First-principles data

At the transition-state theory on r2SCAN+rVV10 level, a single Br atom on a pristine freestanding 1H-WS2 monolayer (remark: not checked against measurements; bonds of the sheet break open; new bonds form within the sheet; the atom probably desorbs more easily than it passes; rough, by a factor of ten or more; no tunnelling) shows a log10 k (k in s⁻¹) for crossing the sheet's penetration barrier at 25 °C, starting from the landing site of -155.4, a lg A for crossing the sheet from the landing state, 25 °C, A in s⁻¹ of 10.9, a log10 k (k in s⁻¹) for crossing the sheet's penetration barrier at 400 °C, starting from the landing site of -62.7 and a lg A for crossing the sheet from the landing state, 400 °C, A in s⁻¹ of 11.0.
At the transition-state theory on r2SCAN+rVV10 level, one Br atom on substrate-free graphene with a hexagonal six-vacancy cluster and N_C substitutions at its 6 rim sites (remark: not checked against measurements; rough, by a factor of ten or more; no tunnelling) shows a log10 k (k in s⁻¹) for crossing the sheet's penetration barrier at 25 °C, starting from the landing site of 2.6 and a log10 k (k in s⁻¹) for crossing the sheet's penetration barrier at 400 °C, starting from the landing site of 7.8.
At the transition-state theory on rev-vdW-DF2 on r2SCAN+rVV10 geometries level, one Br atom on a free-standing trigonal prismatic (1H) MoS2 monolayer with one top-plane S atom removed (remark: not checked against measurements; bonds of the sheet break open; the atom probably desorbs more easily than it passes; rough, by a factor of ten or more; no tunnelling) shows a decadic log of the permeation rate constant (s⁻¹) from the landing site, approach from above, 25 °C of -118.7 and a decadic log of the permeation rate constant (s⁻¹) from the landing site, approach from above, 400 °C of -45.8.
According to transition-state theory on RPBE-D3(0) on r2SCAN+rVV10 geometries, one H atom on a free-standing trigonal prismatic (1H) WSe2 monolayer with one top-plane Se atom removed (remark: not checked against measurements; the highest hop lies on one face, not in the crossing; rough, by a factor of ten or more; no tunnelling) has a decadic log of the permeation rate constant (s⁻¹) from the landing site, approach from above, 25 °C of -26.4 and a decadic log of the permeation rate constant (s⁻¹) from the landing site, approach from above, 400 °C of -4.3.